Calculated properties

- Sr2YFe3O8 (P4/mmm): PBE+U net magnetic moment μ 0.00 μ_B/atom
- Sc2Se3 (scandium(III) selenide), 2D slab: GGA-PBEsol EA 4.56 eV
- Ag5CuSn2 (Pmm2), -1.5% biaxial strain in the (001) plane: GGA-PBEsol density of states N(E) averaged over approximately E_F ± 0.2 eV 0.286 states/eV per atom, average in-plane stress (σ_xx + σ_yy)/2 (tensile > 0) -1.714 GPa
- ScGaAl2N4 (P-42m): GGA-PBEsol m_e* 0.31 m_0